Relaxed structures from a DFT study of interstitial C near the interface of SiO2 on 4H-SiC(1-100)

They can include metastable forms and reference structures, such as a clean host or a free molecule. Learned potentials proposed many of the starting structures, and made any amorphous part.

A periodic cell (C81H4O69Si112, charge -1, net moment 1 μB), relaxed in r2SCAN:
266
Lattice="12.3112 0 0 0 10.0772 0 -0.1149 0.7693 25.09" pbc="T T T"
Si 7.621 5.181 0.199
Si 4.523 5.309 0.205
C 7.77 7.081 0.205
C 1.497 7.181 0.241
C 4.609 7.198 0.182
H 3.043 10.036 0.161
Si 1.485 5.286 0.311
Si 10.752 5.147 0.359
C 10.75 7.038 0.379
Si 3.043 2.796 1.13
Si 6.096 2.764 1.075
C 9.156 4.543 1.131
C 6.071 4.652 1.086
Si 3.065 7.779 1.13
Si 6.171 7.791 1.058
C 6.184 9.666 1.129
Si -0.006 2.657 1.163
Si 9.18 2.693 1.208
C 12.304 4.542 1.182
C 3.032 4.686 1.203
Si 9.22 7.771 1.196
Si 12.292 7.765 1.183
C 3.055 9.647 1.19
C 12.252 9.644 1.198
C 9.213 9.661 1.179
Si 1.515 0.208 2.041
Si 4.618 0.235 1.986
C 1.536 2.099 2.04
C 4.562 2.126 2.011
Si 7.667 0.209 2.061
Si 10.735 0.196 2.093
C 7.633 2.098 2.054
C 10.748 2.09 2.07
Si 9.181 5.22 2.913
Si 6.109 5.25 2.88
C 6.153 7.146 2.87
C 9.21 7.119 2.95
C 12.292 7.112 2.947
C 3.058 7.156 2.924
Si 12.287 5.21 2.951
Si 3.049 5.266 2.955
Si 1.519 2.719 3.819
Si 4.577 2.726 3.793
Si 7.65 2.717 3.811
Si 10.744 2.714 3.83
C 4.588 4.62 3.816
C 7.646 4.609 3.804
C 10.73 4.602 3.82
Si 10.751 7.743 3.834
Si 1.519 7.761 3.824
Si 4.609 7.779 3.781
Si 7.667 7.758 3.809
C 1.508 9.648 3.825
C 7.675 9.644 3.836
C 4.602 9.664 3.792
C 1.513 4.609 3.852
C 10.743 9.633 3.855
Si 3.058 0.203 4.692
Si 6.13 0.204 4.696
Si 9.205 0.198 4.725
Si 12.286 0.197 4.72
C 3.047 2.097 4.709
C 6.117 2.096 4.692
C 9.203 2.095 4.717
C 12.284 2.094 4.715
Si 1.506 5.238 5.62
Si 4.59 5.241 5.583
Si 7.66 5.238 5.582
Si 10.737 5.235 5.596
C 1.513 7.133 5.613
C 4.598 7.14 5.577
C 7.67 7.132 5.592
C 10.748 7.127 5.612
Si 3.043 2.718 6.473
Si 6.125 2.717 6.454
Si 9.209 2.717 6.488
Si 12.276 2.718 6.485
C 3.053 4.609 6.503
C 6.122 4.606 6.47
C 9.204 4.607 6.487
C 12.268 4.608 6.505
Si -0.03 7.754 6.502
Si 3.061 7.756 6.482
Si 6.135 7.759 6.471
Si 9.208 7.756 6.489
C -0.029 9.642 6.501
C 3.049 9.645 6.48
C 6.133 9.646 6.479
C 9.214 9.644 6.504
C 4.59 2.09 7.333
C 1.496 2.092 7.367
C 7.664 2.092 7.358
C 10.749 2.099 7.403
Si 1.508 10.274 7.374
Si 4.591 10.271 7.352
Si 7.672 10.275 7.368
Si 10.751 10.278 7.395
Si 6.122 5.235 8.234
C 6.144 7.128 8.248
Si 3.053 5.234 8.284
Si 9.207 5.238 8.263
Si 12.261 5.236 8.285
C -0.038 7.129 8.294
C 3.061 7.129 8.276
C 9.211 7.132 8.272
Si 1.485 2.707 9.132
Si 4.593 2.714 9.082
Si 7.663 2.716 9.124
C 7.655 4.605 9.105
Si 4.622 7.742 9.144
C 4.596 9.626 9.126
C 7.68 9.643 9.148
Si 10.75 2.722 9.19
C 1.488 4.598 9.158
C 4.608 4.604 9.174
C 10.726 4.615 9.218
Si 1.513 7.753 9.157
Si 7.675 7.758 9.153
Si 10.73 7.758 9.187
C 1.501 9.639 9.161
C 10.755 9.647 9.181
C 3.052 2.056 9.921
C 6.109 2.079 9.966
C 9.195 2.088 10.03
Si 3.06 10.236 10.011
Si 6.128 10.272 9.998
C -0.017 2.107 10.118
Si -0.024 10.28 10.088
Si 9.215 10.282 10.05
Si 7.647 5.242 10.85
Si 1.482 5.242 10.923
C 1.517 7.134 10.94
C 4.663 7.121 10.935
C 7.68 7.141 10.943
Si 4.646 5.227 10.984
Si 10.717 5.265 11.024
C 10.711 7.158 11.001
Si 3.034 2.706 11.617
Si 6.066 2.683 11.717
Si 9.208 2.692 11.801
C 3.032 4.594 11.753
C 9.12 4.569 11.784
Si 3.109 7.704 11.78
Si -0.032 7.77 11.817
Si 6.173 7.808 11.837
C 3.073 9.575 11.8
C 6.137 9.682 11.769
C 9.219 9.7 11.845
Si -0.018 2.76 11.934
C 6.206 4.556 11.865
C -0.048 4.656 11.937
Si 9.174 7.823 11.881
C -0.022 9.633 11.89
C 4.514 2.096 12.598
C 7.601 2.121 12.639
C 1.609 2.055 12.656
C 10.732 2.092 12.728
Si 1.566 10.226 12.694
Si 4.59 10.282 12.658
Si 7.647 10.332 12.681
Si 10.759 10.295 12.799
O 8.695 4.948 13.159
O 3.281 6.931 13.236
O 12.237 7.111 13.322
Si 7.151 4.453 13.528
Si 2.988 5.339 13.457
O 6.381 7.499 13.468
O 8.973 7.567 13.516
Si 0.078 5.512 13.622
H 10.663 2.483 13.753
O 7.306 2.84 13.894
O 2.12 2.526 13.959
Si 3.764 2.777 14.132
H 4.624 9.825 14.063
O 1.561 5.253 14.203
O 1.717 9.719 14.227
O 7.608 9.722 14.198
O 4.002 4.405 14.334
Si 7.654 8.091 14.346
O 10.814 9.823 14.372
O 11.38 5.093 14.811
O 6.643 5.125 14.871
O 4.199 2.072 15.493
O 2.791 7.733 15.733
Si 1.755 8.989 15.666
O 7.649 7.805 15.939
Si 11.183 9.397 15.898
O 0.23 8.502 15.957
O 11.035 3.08 16.444
Si 11.337 4.671 16.373
Si 6.108 5.154 16.393
O 5.071 6.401 16.466
O 9.951 8.665 16.613
O 11.527 0.601 16.803
Si 3.978 7.517 16.832
O 2.271 10.083 16.759
Si 4.196 2.83 16.926
O 5.49 3.771 16.962
O 2.961 3.861 17.092
O 0.452 4.923 17.138
O 10.122 5.426 17.103
O 4.616 9.017 17.094
O 7.421 5.259 17.278
Si 8.503 8.33 17.258
Si 11.713 2.023 17.468
O 0.953 2.416 17.702
Si 3.579 10.136 17.732
Si 1.539 3.924 17.841
O 4.163 1.561 17.938
Si 8.798 5.504 18.036
O 7.764 9.606 17.987
O 3.225 7.094 18.207
O 8.684 7.118 18.355
O 11.054 2.139 18.927
O 8.888 4.321 19.158
O 3.181 9.574 19.199
O 1.814 4.329 19.374
Si 8.018 10.165 19.531
Si 3.338 7.991 19.56
O 9.6 9.765 19.617
O 7.897 1.748 19.805
O 4.842 7.746 20.087
Si 8.569 3.211 20.343
O 11.712 8.139 20.323
Si 11.308 2.14 20.532
O 2.102 7.577 20.487
O 7.021 9.264 20.502
Si 10.692 9.352 20.736
Si 1.222 4.333 20.883
O 0.225 3.064 21.014
O 11.57 10.693 21.02
O 9.929 2.751 21.102
O 0.386 5.723 21.057
Si 0.616 7.328 21.075
Si 6.117 7.986 21.057
O 6.968 6.607 21.177
O 7.829 4.146 21.463
O 2.455 4.165 21.941
O 9.704 8.963 21.941
Si 7.816 5.619 22.168
O 9.255 6.42 22.327
O 5.452 8.123 22.515
O 0.599 7.902 22.571
Si 9.382 7.877 23.066
O 2.941 8.892 23.099
O 5.513 3.354 23.347
Si 2.774 4.527 23.493
Si 1.415 8.774 23.646
Si 4.483 8.811 23.594
O 5.057 10.322 23.634
O 7.346 5.503 23.722
O 0.805 10.302 23.691
O 7.733 0.788 23.809
O 4.022 5.559 23.771
O 10.537 0.861 23.884
O 1.44 5.399 23.91
O 8 8.215 23.889
H 10.698 5.499 24.039
O 10.653 8.122 24.05
Si 6.207 1.046 24.452
C 5.865 2.827 24.454
Si 12.015 1.038 24.569
Si 9.101 1.185 24.583
O 2.856 3.29 24.578
O -0.071 2.658 24.773
O 9.108 2.809 24.8

A periodic cell (C81H4O69Si112, charge -1, net moment 1 μB), relaxed in r2SCAN:
266
Lattice="12.3112 0 0 0 10.0772 0 -0.1149 0.7693 25.09" pbc="T T T"
Si 4.55 5.264 0.141
C 4.637 7.177 0.134
C 1.515 7.169 0.239
H 3.062 10.021 0.179
Si 7.714 5.11 0.295
Si 1.48 5.277 0.33
C 7.768 7.046 0.256
C 10.741 7.019 0.347
Si 10.746 5.128 0.368
Si 6.114 2.691 1.139
Si 3.039 2.775 1.129
C 6.075 4.568 1.083
Si 3.087 7.749 1.116
Si 6.182 7.747 1.066
Si 0 2.646 1.177
C -0.006 4.531 1.2
C 9.219 4.522 1.249
C 3.047 4.666 1.189
Si 9.228 7.742 1.209
Si 12.289 7.746 1.16
C 3.065 9.619 1.201
C 6.185 9.637 1.17
C 9.217 9.641 1.197
C 12.257 9.626 1.202
Si 9.215 2.686 1.261
Si 1.52 0.184 2.044
Si 4.614 0.195 2.023
C 1.545 2.078 2.047
C 4.566 2.092 2.013
Si 7.682 0.178 2.093
Si 10.747 0.174 2.106
C 7.649 2.075 2.08
C 10.773 2.064 2.104
Si 3.061 5.241 2.947
Si 6.114 5.209 2.881
C 3.073 7.131 2.917
C 6.158 7.109 2.874
C 12.296 7.096 2.938
Si 9.214 5.203 2.972
Si 12.293 5.195 2.964
C 9.228 7.101 2.972
Si 1.53 2.701 3.825
Si 4.585 2.704 3.8
Si 7.665 2.702 3.834
C 4.594 4.593 3.823
C 7.654 4.589 3.825
Si 1.529 7.739 3.815
Si 4.618 7.745 3.787
Si 7.679 7.728 3.817
Si 10.765 7.727 3.844
C 1.518 9.627 3.828
C 4.611 9.634 3.812
Si 10.764 2.697 3.854
C 1.527 4.592 3.854
C 10.757 4.584 3.865
C 7.684 9.617 3.856
C 10.756 9.614 3.868
Si -0.012 0.179 4.727
Si 3.065 0.179 4.7
Si 6.139 0.182 4.71
Si 9.219 0.177 4.737
C -0.008 2.075 4.73
C 3.06 2.075 4.711
C 6.126 2.075 4.701
C 9.215 2.075 4.73
Si 1.52 5.222 5.622
Si 4.6 5.223 5.59
Si 7.668 5.222 5.597
Si 10.758 5.221 5.622
C 1.525 7.117 5.609
C 4.61 7.12 5.582
C 7.681 7.114 5.602
C 10.764 7.112 5.623
Si -0.019 2.704 6.495
Si 3.057 2.703 6.477
Si 6.136 2.702 6.464
Si 9.22 2.704 6.498
C -0.024 4.594 6.52
C 3.065 4.593 6.507
C 6.13 4.589 6.479
C 9.216 4.593 6.499
Si -0.015 7.74 6.506
Si 3.071 7.739 6.483
Si 6.146 7.742 6.476
Si 9.221 7.741 6.495
C -0.015 9.628 6.506
C 3.061 9.628 6.485
C 6.144 9.63 6.487
C 9.226 9.629 6.511
C 4.601 2.076 7.338
C 1.513 2.078 7.37
C 7.675 2.079 7.364
C 10.762 2.087 7.406
Si 1.522 10.261 7.377
Si 4.603 10.258 7.357
Si 7.683 10.262 7.374
Si 10.764 10.265 7.397
Si 6.134 5.224 8.242
Si -0.034 5.226 8.293
Si 3.067 5.222 8.287
Si 9.219 5.228 8.273
C -0.022 7.119 8.297
C 3.074 7.117 8.275
C 6.156 7.117 8.25
C 9.223 7.121 8.276
Si 1.502 2.699 9.134
Si 4.606 2.706 9.087
Si 7.674 2.709 9.13
C 7.666 4.596 9.112
Si 4.634 7.733 9.144
C 4.61 9.617 9.127
Si 10.762 2.715 9.192
C 1.506 4.589 9.159
C 4.621 4.595 9.177
C 10.738 4.606 9.222
Si 1.528 7.745 9.158
Si 7.687 7.749 9.154
Si 10.744 7.75 9.186
C 1.516 9.631 9.159
C 7.691 9.635 9.15
C 10.767 9.639 9.178
C 3.067 2.05 9.924
C 6.121 2.072 9.972
C 9.207 2.083 10.032
Si 3.075 10.23 10.01
Si 6.14 10.266 10
Si 9.227 10.277 10.048
C -0.002 2.099 10.112
Si -0.011 10.272 10.08
Si 1.501 5.238 10.919
Si 7.658 5.238 10.857
C 1.533 7.129 10.938
C 4.677 7.116 10.932
C 7.693 7.137 10.94
Si 4.661 5.223 10.987
Si 10.729 5.261 11.026
C 10.725 7.154 10.996
Si 3.051 2.705 11.619
Si 6.078 2.68 11.725
Si 9.22 2.692 11.804
C 3.049 4.592 11.752
C 9.131 4.569 11.792
Si 3.124 7.702 11.778
Si -0.017 7.767 11.812
Si 6.185 7.804 11.831
C 3.088 9.573 11.794
C 6.148 9.678 11.769
C 9.231 9.698 11.836
Si -0.003 2.759 11.925
C 6.216 4.553 11.871
C -0.027 4.652 11.92
Si 9.189 7.821 11.872
C -0.008 9.63 11.872
C 1.622 2.057 12.647
C 4.526 2.093 12.606
C 7.615 2.12 12.644
C 10.748 2.092 12.716
Si 1.576 10.23 12.673
Si 4.601 10.279 12.66
Si 7.661 10.331 12.678
Si 10.774 10.297 12.778
O 8.7 4.945 13.165
O 3.302 6.932 13.233
O -0.06 7.104 13.313
Si 7.156 4.453 13.544
Si 3.006 5.342 13.455
O 6.395 7.488 13.457
O 8.99 7.561 13.502
Si 0.1 5.503 13.6
H 10.685 2.474 13.745
O 7.314 2.837 13.898
O 2.127 2.523 13.952
Si 3.77 2.779 14.139
H 4.632 9.819 14.064
O 1.578 5.257 14.194
O 1.715 9.726 14.199
O 7.623 9.713 14.189
O 4.014 4.407 14.332
Si 7.67 8.082 14.33
O 10.839 9.825 14.341
O 11.392 5.036 14.749
O 6.639 5.125 14.885
O 4.189 2.098 15.515
Si 1.762 9.022 15.646
O 2.808 7.779 15.713
O 7.663 7.788 15.913
O 0.246 8.526 15.949
Si 11.2 9.421 15.872
Si 11.307 4.692 16.328
Si 6.09 5.192 16.407
O 10.974 3.113 16.467
O 5.055 6.443 16.468
O 9.965 8.686 16.56
O 2.271 10.15 16.701
O 11.53 0.639 16.755
Si 3.962 7.558 16.845
Si 4.166 2.871 16.944
O 10.081 5.525 16.936
O 5.455 3.818 16.977
O 2.921 3.891 17.108
O 0.411 4.954 17.112
O 4.59 9.057 17.135
Si 8.523 8.358 17.21
O 7.387 5.312 17.306
Si 11.668 2.045 17.468
O 0.901 2.455 17.712
Si 3.537 10.187 17.727
Si 1.488 3.962 17.841
O 7.782 9.658 17.869
O 4.131 1.605 17.958
Si 8.82 5.565 17.959
O 3.159 7.134 18.19
O 8.722 7.167 18.312
O 10.994 2.097 18.919
O 9.042 4.338 18.999
O 3.04 9.633 19.163
O 1.732 4.374 19.381
Si 7.959 10.248 19.408
Si 3.209 8.054 19.536
O 7.856 1.831 19.593
O 9.512 9.794 19.629
O 4.687 7.853 20.112
Si 8.51 3.283 20.159
O 6.875 9.437 20.337
O 1.945 7.633 20.418
O 11.562 8.173 20.442
Si 11.186 2.171 20.529
Si 10.55 9.412 20.806
Si 1.116 4.355 20.88
O 6.961 6.784 20.867
Si 6.066 8.11 20.928
O 9.793 2.801 21.044
O 0.103 3.103 20.997
O 11.449 0.667 21.072
O 7.61 4.253 21.079
O 0.304 5.75 21.085
Si 0.508 7.36 21.1
O 2.337 4.124 21.952
Si 7.65 5.674 21.959
O 9.553 9.119 22.03
O 9.098 6.579 22.121
O 5.512 8.364 22.433
O 0.616 7.894 22.606
Si 9.26 7.898 23.039
O 6.381 5.729 23.114
O 2.963 8.941 23.103
Si 2.652 4.48 23.503
Si 1.438 8.784 23.65
Si 4.522 8.896 23.568
C 7.559 5.187 23.723
O 0.804 10.302 23.701
O 4.997 10.466 23.736
O 3.95 5.431 23.761
O 7.672 0.911 23.881
O 10.524 0.855 23.911
O 1.354 5.364 23.938
O 10.574 8.066 24.012
O 7.932 8.238 23.956
H 10.626 5.45 24.054
Si 12.01 1.031 24.577
Si 6.188 1.1 24.562
Si 9.099 1.198 24.619
O 2.827 3.233 24.577
O -0.073 2.65 24.787
O 5.942 2.702 24.763
O 9.141 2.811 24.858

A periodic cell (C81H4O69Si112), relaxed in r2SCAN:
266
Lattice="12.3112 0 0 0 10.0772 0 -0.1149 0.7693 25.09" pbc="T T T"
Si 7.636 5.193 0.195
Si 4.517 5.3 0.197
C 7.773 7.085 0.207
C 1.493 7.182 0.241
C 4.606 7.187 0.177
H 3.037 10.027 0.159
Si 1.477 5.293 0.32
Si 10.755 5.151 0.355
C 10.749 7.042 0.38
Si 3.031 2.797 1.122
Si 6.117 2.786 1.148
C 9.159 4.546 1.131
C 6.08 4.652 1.081
Si 3.058 7.771 1.131
Si 6.168 7.769 1.064
C 6.183 9.65 1.134
Si -0.004 2.659 1.159
Si 9.19 2.7 1.215
C 12.302 4.543 1.185
C 3.031 4.683 1.199
Si 9.224 7.768 1.203
Si 12.29 7.766 1.187
C 3.054 9.64 1.188
C 12.251 9.645 1.194
C 9.212 9.661 1.179
Si 1.512 0.204 2.042
Si 4.61 0.215 1.997
C 1.538 2.096 2.033
C 4.566 2.115 1.981
Si 7.673 0.201 2.071
Si 10.739 0.194 2.095
C 7.641 2.097 2.06
C 10.75 2.088 2.063
Si 9.186 5.221 2.919
Si 6.115 5.252 2.891
C 6.154 7.142 2.87
C 12.292 7.112 2.947
C 3.058 7.152 2.921
Si 12.287 5.211 2.955
Si 3.047 5.263 2.956
C 9.212 7.118 2.952
Si 1.52 2.718 3.817
Si 4.581 2.722 3.789
Si 7.656 2.718 3.825
Si 10.747 2.714 3.83
C 1.514 4.607 3.848
C 4.59 4.614 3.808
C 7.649 4.607 3.804
C 10.732 4.601 3.82
Si 10.753 7.742 3.839
Si 1.519 7.758 3.828
Si 4.607 7.772 3.785
Si 7.671 7.754 3.816
C 1.509 9.646 3.822
C 7.676 9.641 3.836
C 4.604 9.66 3.79
C 10.744 9.632 3.853
Si 3.057 0.198 4.694
Si 6.131 0.2 4.702
Si 9.209 0.195 4.73
Si 12.287 0.195 4.723
C 3.053 2.094 4.695
C 6.118 2.093 4.687
C 9.205 2.092 4.714
C 12.286 2.092 4.708
Si 1.508 5.237 5.621
Si 4.591 5.239 5.586
Si 7.663 5.238 5.588
Si 10.739 5.235 5.6
C 1.514 7.131 5.611
C 4.6 7.137 5.573
C 7.672 7.131 5.591
C 10.749 7.126 5.612
Si 3.047 2.716 6.471
Si 6.127 2.715 6.459
Si 9.211 2.716 6.492
Si 12.278 2.717 6.485
C 3.055 4.607 6.498
C 6.123 4.604 6.467
C 9.206 4.605 6.485
C 12.27 4.606 6.502
Si -0.028 7.752 6.505
Si 3.061 7.753 6.484
Si 6.136 7.756 6.474
Si 9.21 7.754 6.493
C -0.027 9.641 6.498
C 3.052 9.642 6.476
C 6.134 9.644 6.476
C 9.215 9.643 6.502
C 4.591 2.088 7.329
C 1.5 2.09 7.358
C 7.666 2.09 7.354
C 10.752 2.098 7.398
Si 1.51 10.272 7.375
Si 4.593 10.27 7.355
Si 7.673 10.274 7.372
Si 10.753 10.276 7.397
Si 6.123 5.234 8.237
C 6.145 7.127 8.245
Si 3.055 5.232 8.286
Si 9.209 5.237 8.267
Si 12.262 5.235 8.286
C -0.037 7.128 8.291
C 3.063 7.127 8.272
C 9.212 7.131 8.27
Si 1.488 2.706 9.131
Si 4.595 2.713 9.084
Si 7.664 2.716 9.126
C 7.656 4.604 9.102
Si 4.623 7.741 9.146
C 4.598 9.625 9.123
C 7.681 9.642 9.146
Si 10.752 2.722 9.19
C 1.49 4.597 9.154
C 4.609 4.602 9.171
C 10.728 4.614 9.215
Si 1.515 7.752 9.158
Si 7.676 7.757 9.155
Si 10.732 7.757 9.188
C 1.503 9.638 9.157
C 10.757 9.646 9.178
C 3.054 2.055 9.917
C 6.111 2.078 9.963
C 9.197 2.087 10.026
Si 3.061 10.235 10.012
Si 6.13 10.271 9.999
C -0.014 2.106 10.112
Si -0.023 10.279 10.088
Si 9.217 10.281 10.051
Si 1.484 5.242 10.924
Si 7.647 5.242 10.851
C 1.519 7.133 10.937
C 4.665 7.12 10.933
C 7.681 7.14 10.941
Si 4.648 5.226 10.986
Si 10.719 5.265 11.025
C 10.712 7.158 10.998
Si 3.036 2.705 11.617
Si 6.067 2.682 11.719
Si 9.21 2.692 11.801
C 3.034 4.593 11.75
C 9.121 4.568 11.781
Si 3.111 7.703 11.78
Si -0.03 7.77 11.816
Si 6.174 7.807 11.836
C 3.074 9.575 11.798
C 6.138 9.681 11.767
C 9.22 9.7 11.843
Si -0.015 2.76 11.933
C 6.207 4.556 11.863
C -0.045 4.656 11.934
Si 9.175 7.823 11.882
C -0.02 9.633 11.886
C 4.515 2.095 12.596
C 7.603 2.12 12.637
C 1.611 2.054 12.654
C 10.734 2.092 12.723
Si 1.567 10.226 12.694
Si 4.591 10.281 12.658
Si 7.648 10.332 12.681
Si 10.76 10.296 12.798
O 8.697 4.949 13.155
O 3.283 6.93 13.234
O 12.24 7.111 13.318
Si 7.153 4.453 13.529
Si 2.989 5.338 13.459
O 6.381 7.497 13.466
O 8.972 7.566 13.514
Si 0.079 5.513 13.623
H 10.666 2.484 13.748
O 7.307 2.84 13.891
O 2.121 2.526 13.955
Si 3.765 2.776 14.132
H 4.626 9.823 14.062
O 1.562 5.251 14.202
O 1.718 9.716 14.225
O 7.608 9.721 14.197
O 4.004 4.404 14.332
Si 7.653 8.09 14.345
O 10.815 9.824 14.37
O 11.377 5.097 14.808
O 6.645 5.126 14.872
O 4.199 2.069 15.492
O 2.787 7.732 15.735
Si 1.751 8.989 15.666
O 7.645 7.805 15.938
Si 11.18 9.4 15.897
O 0.227 8.504 15.957
O 11.03 3.085 16.441
Si 11.333 4.676 16.37
Si 6.105 5.153 16.393
O 5.067 6.399 16.466
O 9.945 8.671 16.612
O 11.523 0.604 16.803
Si 3.975 7.516 16.832
O 2.269 10.084 16.758
Si 4.196 2.828 16.924
O 5.49 3.77 16.961
O 2.96 3.859 17.088
O 0.45 4.926 17.134
O 10.119 5.431 17.103
O 4.614 9.014 17.098
O 7.416 5.262 17.282
Si 8.498 8.336 17.253
Si 11.707 2.027 17.463
O 0.946 2.419 17.706
Si 3.578 10.137 17.729
Si 1.537 3.926 17.831
O 4.162 1.561 17.939
Si 8.795 5.514 18.032
O 7.756 9.613 17.983
O 3.225 7.092 18.211
O 8.678 7.127 18.356
O 11.042 2.145 18.924
O 8.884 4.339 19.166
O 3.179 9.577 19.2
O 1.813 4.334 19.368
Si 8.01 10.177 19.52
Si 3.329 7.995 19.556
O 9.59 9.775 19.618
O 7.887 1.759 19.807
O 4.828 7.748 20.107
Si 8.569 3.22 20.336
O 11.697 8.143 20.327
Si 11.3 2.146 20.525
O 2.091 7.585 20.488
O 7.013 9.278 20.501
Si 10.683 9.364 20.732
Si 1.21 4.337 20.867
O 0.218 3.067 21.012
Si 6.115 7.999 21.05
O 11.564 10.7 21.022
O 9.922 2.757 21.104
O 0.377 5.725 21.055
Si 0.605 7.331 21.066
O 6.967 6.621 21.189
O 7.825 4.152 21.471
O 2.44 4.167 21.941
O 9.697 8.985 21.948
Si 7.826 5.632 22.162
O 9.26 6.433 22.336
O 5.467 8.153 22.522
O 0.585 7.893 22.572
Si 9.384 7.894 23.065
O 2.928 8.878 23.095
O 5.65 3.355 23.41
Si 2.737 4.537 23.487
Si 1.399 8.768 23.639
Si 4.464 8.796 23.588
O 7.354 5.499 23.723
O 0.802 10.301 23.688
O 5.01 10.334 23.654
O 7.725 0.797 23.818
O 4.031 5.517 23.766
O 10.534 0.885 23.887
O 1.423 5.407 23.916
O 7.999 8.23 23.896
H 10.7 5.503 24.035
O 10.65 8.141 24.056
Si 6.215 0.951 24.462
C 5.922 2.801 24.457
Si 12.019 1.043 24.565
Si 9.106 1.187 24.594
O 2.877 3.287 24.563
O -0.066 2.664 24.768
O 9.041 2.812 24.804
